DFT results

Calculations on an ordered monolayer of the alcohol C8H18O (R-OH → RO* + ½ H2, R = octyl) on W(110) (clean surface) (4.04 molecules per square nanometre, with 2 in the computational cell) with rev-vdW-DF2 (remark: this kind of calculation missed its lab check; such changes were mostly too negative) yield a change in work function after coating (Δφ) of -2.22 eV.
With optB88-vdW on rev-vdW-DF2 geometries, we obtain for an ordered monolayer of the phosphonic acid C12H27O3P (R-PO(OH)2 → RPO3H* + H*, R = dodecyl, H* on a surface anion) on bare wurtzite ZnO(10-10) (2.39 molecules per square nanometre, with 2 in the computational cell) (remark: this kind of calculation missed its lab check; such changes were mostly too negative) a work function shift ΔΦ on coating (vacuum-level step, excluding band bending) of -0.46 eV.